With MACE-MPA-0 (machine-learned potential), we obtain for Cd3Nb2O8 (C2/m) a lowest optical phonon frequency at Γ (imaginary shown as negative) of 46.30 1/cm.
Calculations on ScCoAgZn (Imm2) with PET-OMat-S (machine-learned potential) yield a highest zone-center phonon frequency of the computed cell of 234.9 1/cm.